DFT results

crystal & space group & functional & remark & ΔE$_{mix}$ vs. P6422 SiO$_2$ and P6422 GeO$_2$ [meV per atom] \\
\hline
Si2GeO6 & C222 & PBE & doubtful: it includes the strain energy of another functional's geometry & 5.509 \\